Calculated properties

We ran r2SCAN on Zr5Al (space group Cm) and found that its mean Bader charge (Zr) is 0.22 e and its mean Bader charge (Al) is -1.08 e. We ran r2SCAN on intermetallic Ta7Mo (space group C2/m) and found that its mean Bader charge (Ta) is 0.09 e and its mean Bader charge (Mo) is -0.65 e. When the iron cobalt silicide Fe2CoSi (space group P4mm) is calculated with r2SCAN, the mean Bader charge (Fe) is 0.06 e, the mean Bader charge (Co) is -0.35 e and the mean Bader charge (Si) is 0.24 e. We ran r2SCAN on intermetallic Ba4AgBi (space group C2/c) and found that its mean Bader charge (Ba) is 0.90 e, its mean Bader charge (Ag) is -1.59 e and its mean Bader charge (Bi) is -2.00 e. We ran r2SCAN on Gd4GaSbS9 (space group Aea2) and found that its mean Bader charge (Gd) is 1.95 e, its mean Bader charge (Ga) is 1.34 e, its mean Bader charge (Sb) is 1.23 e and its mean Bader charge (S) is -1.15 e. When C22H30N4O6 (space group P-1) is calculated with r2SCAN+rVV10, the mean Bader charge (C) is 0.35 e, the mean Bader charge (H) is 0.14 e, the mean Bader charge (O) is -1.24 e and the mean Bader charge (N) is -1.08 e. We ran r2SCAN on the sodium scandium zirconium sulfide Na3Sc3ZrS8 (space group R-3m) and found that its mean Bader charge (Na) is 0.87 e, its mean Bader charge (Sc) is 1.89 e, its mean Bader charge (Zr) is 2.23 e and its mean Bader charge (S) is -1.31 e. When the scandium molybdenum silicide Sc2Mo3Si4 (space group Pnma) is calculated with r2SCAN, the mean Bader charge (Sc) is 1.53 e, the mean Bader charge (Mo) is 0.13 e and the mean Bader charge (Si) is -0.86 e. When ordered Cs1.5K0.5TeO4 (space group P-3m1) is calculated with r2SCAN, the mean Bader charge (Cs) is 0.89 e, the mean Bader charge (K) is 0.89 e, the mean Bader charge (Te) is 3.11 e and the mean Bader charge (O) is -1.22 e. We ran r2SCAN on intermetallic Ti5Mn4Ir (space group P4/mmm) and found that its mean Bader charge (Ti) is 1.21 e, its mean Bader charge (Mn) is -1.10 e and its mean Bader charge (Ir) is -1.66 e. When intermetallic UMn4Al8 (space group I4/mmm) is calculated with r2SCAN, the mean Bader charge (U) is 1.14 e, the mean Bader charge (Mn) is -0.97 e and the mean Bader charge (Al) is 0.34 e. When the lanthanum iron oxide La4FeO8 (space group Cmmm) is calculated with r2SCAN+U, the mean Bader charge (La) is 2.12 e, the mean Bader charge (Fe) is 1.83 e and the mean Bader charge (O) is -1.29 e.